First-principles data

PET-OMat-S (machine-learned potential) predicts that VMnN (I41md) has a bulk modulus B<sub>0</sub> of 108 GPa.

MACE-MPA-0 (machine-learned potential) predicts that Ag<sub>8</sub>LiNaCl<sub>10</sub> (P-1) has a Voigt–Reuss–Hill shear modulus of 5.93 GPa, an E<sub>Hill</sub> of 16.87 GPa, a maximum zone-centre phonon frequency ω<sub>max</sub> of the modelled cell of 197.1 cm-1, a formation energy referenced to the C2/m phases of NaAg<sub>4</sub>Cl<sub>5</sub> and LiAg<sub>4</sub>Cl<sub>5</sub> of 0.589 meV atom⁻¹, a Poisson's ratio (Voigt–Reuss–Hill average) of 0.421 and a polycrystalline longitudinal sound velocity of 3.045 km s⁻¹.